First-principles data

BaTiRuP2 (I-4m2) by r2SCAN => average net Bader charge per Ba atom 1.33 e, average net Bader charge per Ti atom 1.48 e, average net Bader charge per Ru atom -0.35 e, average net Bader charge per P atom -1.23 e